Calculated properties

* orthorhombic TiNbSi4 (space group Amm2): PBE density of electronic states g(E) within roughly 0.4 eV on either side of the Fermi level 0.413 states/eV per atom
* rock-salt KI (001), 10.5 Å thick film: LDA (remark: doubtful: it includes the strain energy of another functional's geometry) surface energy 0.15 J/m² [measured: surface energy 0.139 J/m² ((001) face, extrapolated to 0 K, cleavage or contact angle)]